compound & symmetry & case & theory & remark & top optical phonon [cm⁻¹] \\
\hline
BaPdAs2 & Cmcm & on the lattice of BaPdSb2 & DFT-r2SCAN & without LO-TO splitting & 159 \\
HfS$_{7}$SeSn$_{3}$ & P3m1 & - & r2SCAN+rVV10 & without LO-TO splitting & 359 \\